When the band of the C-H stretch of CH2 bonded to C and N (the higher in wavenumber of 2 such; 2 modes per cell) at the reacting site after the step Si-H* + Hf(NEtMe)4 → Si-Hf(NEtMe)3* + HNEtMe on Si(100)-(2×1):H with one H bonded to each Si of every dimer (simulation cell of 1.2 nm²) is calculated with DFT (PBEsol) (remark: the product may have lower forms), the intensity-weighted mean harmonic frequency is 2971 1/cm.